Calculated properties

compound  symmetry  case  theory  remark  result
Ba2P  Fm-3m  -  r²SCAN  -  average DOS within approximately ±0.2 eV of the Fermi level 0.611 states/eV per atom; Fermi-surface average of vF 3.981 10⁵ m/s; isotropic shear modulus μ (Hill approximation) 13.19 GPa; polycrystalline Young's modulus (Hill) 34.79 GPa; elastic stiffness coefficient c11 65.54 GPa; elastic stiffness coefficient c12 15.28 GPa
trigonal Cu2Ga2S5  P-3m1  lattice parameters set to Mn2Ga2S5 values  r²SCAN  doubtful  average DOS within approximately ±0.2 eV of the Fermi level 0.490 states/eV per atom
tetragonal AgCu5  P4/mmm  under 20 GPa pressure  HSE06  -  average DOS within approximately ±0.2 eV of the Fermi level 0.212 states/eV per atom
MoAu  Pmmn  -  r²SCAN  -  average DOS within approximately ±0.2 eV of the Fermi level 0.604 states/eV per atom; Fermi-surface average of vF 4.704 10⁵ m/s